transition-state theory on optB88-vdW//r2SCAN+rVV10 gives bis(cyclopentadienyl)dimethylhafnium adsorbed on a full inhibitor layer of butanethiol (bound by BuSH → C4H9S* + ½ H2; 6.1 per nm²), less one molecule per cell, on clean Cu(111) (at a gas pressure of 10 Pa, in a 1.48 nm² simulation cell) (remark: not checked against measurements; with estimated vibrations) a log10 of the equilibrium fractional coverage by the intact molecule, ignoring reactions (250 °C) of -7.1. transition-state theory on optB88-vdW//r2SCAN+rVV10 gives bis(acetylacetonato)dioxomolybdenum adsorbed on a full inhibitor layer of acetylacetone (enol) (bound by Hacac → C5H7O2* + ½ H2; 2.7 per nm²) on clean W(110) (at a gas pressure of 10 Pa, in a 1.48 nm² simulation cell) (remark: not checked against measurements; with estimated vibrations) a log10 of the equilibrium fractional coverage by the intact molecule, ignoring reactions (250 °C) of -5.3. transition-state theory on optB88-vdW//r2SCAN+rVV10 predicts that H2 adsorbed on TiN(111), with a full layer of O in the places of the next N, and H on one O in three, carrying the product of O-H* + Ru(EtCp)2 → O-Ru(EtCp)* + EtCpH (0.93 nm² cell, gas at 10 Pa) (remark: not checked against measurements; the precursor's own reaction is doubtful; the reference surface relaxed to a lower form) has a log10 of the equilibrium fractional coverage by the intact molecule, ignoring reactions (250 °C) of -6.9. transition-state theory on r2SCAN+rVV10 gives H2 adsorbed on a full inhibitor layer of trimethoxy(propyl)silane (bound by Si(nPr)(OMe)3 → SiC6H15O3* + ½ H2; 1.8 per nm²) on bare Pt(111) (1.67 nm² cell, gas at 10 Pa) (remark: this method missed its lab check on layers' densities and losses) a log10 of the equilibrium fractional coverage by the intact molecule, ignoring reactions (250 °C) of -8.1. transition-state theory on r2SCAN+rVV10 predicts that tricarbonyl(trimethylenemethane)ruthenium adsorbed on a full inhibitor layer of 1,3-diisopropylimidazol-2-ylidene (bound by IiPr → C9H15N2* + ½ H2; 1.9 per nm²) on clean Ru(0001) (at a gas pressure of 10 Pa, in a 1.57 nm² simulation cell) (remark: not checked against measurements; with estimated vibrations) has a log10 of the equilibrium fractional coverage by the intact molecule, ignoring reactions (250 °C) of -9.8. transition-state theory on HSE06-D3(BJ)//r2SCAN+rVV10 gives tetrakis(dimethylamido)hafnium adsorbed on a full inhibitor layer of butyl(dimethylamino)dimethylsilane (bound by SiMe2(nBu)(NMe2) + H* → SiC6H15* + C2H7N; 2.5 per nm²), less one molecule per cell, on OH-terminated amorphous HfO₂ (6.7 OH nm⁻²) (at a gas pressure of 10 Pa, in a 1.19 nm² simulation cell) (remark: not checked against measurements; one patch of a glass that a learned potential made; with estimated vibrations) a log10 of the equilibrium fractional coverage by the intact molecule, ignoring reactions (250 °C) of -14.0. transition-state theory on rev-vdW-DF2//r2SCAN+rVV10 predicts that dicarbonyl(cyclopentadienyl)(ethyl)ruthenium adsorbed on a full inhibitor layer of acetic acid (bound by AcOH + OH* → C2H3O2* + H2O; 3.4 per nm²), less one molecule per cell, on OH-terminated amorphous SiO₂ (4.1 OH nm⁻²) (at a gas pressure of 10 Pa, in a 1.45 nm² simulation cell) (remark: not checked against measurements; one patch of a glass that a learned potential made; the slab has a lower form; with estimated vibrations) has a log10 of the equilibrium fractional coverage by the intact molecule, ignoring reactions (250 °C) of -8.9. transition-state theory on optB88-vdW//r2SCAN+rVV10 gives MoO2Cl2 adsorbed on a full inhibitor layer of pyridine (bound by pyridine → C5H4N* + ½ H2; 5.2 per nm²) on bare cubic TaN(100), distorted (at a gas pressure of 10 Pa, in a 1.54 nm² simulation cell) (remark: not checked against measurements; the adsorbed precursor is ionized, so this holds only at about one per cell; the ideal slab's distortion is peculiar to this cell; the reference layer relaxed to a lower form; with estimated vibrations) a log10 of the equilibrium fractional coverage by the intact molecule, ignoring reactions (400 °C) of -4.3. transition-state theory on r2SCAN+rVV10 predicts that H2 adsorbed on amorphous TiO₂ at an OH density of 4.1 nm⁻², with the O-Ru(C₅H₅)* product of RuCp2 + O-H* → O-Ru(C₅H₅)* + CpH (at a gas pressure of 10 Pa, in a 1.46 nm² simulation cell) (remark: not checked against measurements; includes a rearrangement of the surface; one patch of a glass that a learned potential made) has a log10 of the equilibrium fractional coverage by the intact molecule, ignoring reactions (250 °C) of -7.3. transition-state theory on rev-vdW-DF2//r2SCAN+rVV10 gives tetrakis(dimethylamido)hafnium adsorbed on a full inhibitor layer of ethanol (bound by EtOH + OH* → C2H5O* + H2O; 5.7 per nm²) on wurtzite CoO(0001) with 5.7 bridging OH per nm² (a model of native cobalt oxide) (at a gas pressure of 10 Pa, in a 1.40 nm² simulation cell) (remark: not checked against measurements; this method nearly closes the oxide's gap; with estimated vibrations) a log10 of the equilibrium fractional coverage by the intact molecule, ignoring reactions (250 °C) of -10.5. transition-state theory on rev-vdW-DF2//r2SCAN+rVV10 predicts that tetrakis(dimethylamido)hafnium adsorbed on a full inhibitor layer of aniline (bound by aniline → aniline*; 1.3 per nm²), less one molecule per cell, on clean Ir(111) (at a gas pressure of 10 Pa, in a 1.59 nm² simulation cell) (remark: not checked against measurements; with estimated vibrations) has a log10 of the equilibrium fractional coverage by the intact molecule, ignoring reactions (250 °C) of 0.0. transition-state theory on HSE06-D3(BJ)//r2SCAN+rVV10 gives methoxo(methyl)bis(methylcyclopentadienyl)hafnium adsorbed on H-passivated Si(110) with a single H bonded to every outermost Si atom (at a gas pressure of 10 Pa, in a 1.25 nm² simulation cell) (remark: not checked against measurements) a log10 of the equilibrium fractional coverage by the intact molecule, ignoring reactions (250 °C) of -8.1. transition-state theory on optB88-vdW//r2SCAN+rVV10 predicts that MoOCl4 adsorbed on Ge(100)-(2×1), with one H on each dimer atom (1.28 nm² cell, gas at 10 Pa) (remark: not checked against measurements; an electron probably moves on adsorption) has a log10 of the equilibrium fractional coverage by the intact molecule, ignoring reactions (250 °C) of -2.2. transition-state theory on r2SCAN+rVV10 gives MoCl5 adsorbed on a full inhibitor layer of phenol (bound by phenol → C6H5O* + H*; 1.7 per nm²) on amorphous Si3N4 with 4.3 NH2 and 4.3 NH per nm² (1.16 nm² cell, gas at 10 Pa) (remark: not checked against measurements; one patch of a glass that a learned potential made; the slab has a lower form; with estimated vibrations) a log10 of the equilibrium fractional coverage by the intact molecule, ignoring reactions (400 °C) of -3.5. transition-state theory on rev-vdW-DF2//r2SCAN+rVV10 gives H2 adsorbed on a-Al₂O₃ (7.2 OH/nm²) bearing O-Co(C₅H₅)* formed by O-H* + Cp2Co → O-Co(C₅H₅)* + CpH (at a gas pressure of 10 Pa, in a 1.11 nm² simulation cell) (remark: not checked against measurements; includes a rearrangement of the surface; its electronic state is in doubt; one patch of a glass that a learned potential made; the precursor's own reaction is doubtful; the slab has a lower form) a log10 of the equilibrium fractional coverage by the intact molecule, ignoring reactions (250 °C) of -10.0. transition-state theory on rev-vdW-DF2//r2SCAN+rVV10 gives H2 adsorbed on amorphous MoO3 with 4.1 OH per nm² (a model of molybdenum's native oxide), carrying the product of O-H* + Ru(EtCp)(NC4H4) → O-Ru(EtCp)* + pyrrole (at a gas pressure of 10 Pa, in a 1.46 nm² simulation cell) (remark: not checked against measurements; one patch of a glass that a learned potential made; the precursor's own reaction is doubtful) a log10 of the equilibrium fractional coverage by the intact molecule, ignoring reactions (250 °C) of -7.3.